{"formula": "non-crystalline In–Ga–Zn oxide with [In]:[Ga]:[Zn] = 4:1:1", "case": "In atom (bonded to 5 O; to 6 O without the defect; 2.67 Å from the defect) at an O vacancy (charge +2; the missing O was bonded to 3 In and 1 Ga; nearest metals In at 2.2 Å, Ga at 2.2 Å, In at 2.4 Å, In at 2.7 Å and Zn at 3.0 Å)", "xc": "r2SCAN meta-GGA", "remark": "such values missed their lab check, which had only other elements; a learned potential made the glass; includes a lasting rearrangement of the glass", "¹¹⁵In quadrupolar coupling constant C_Q [MHz]": -217, "electric field gradient asymmetry parameter": 0.30}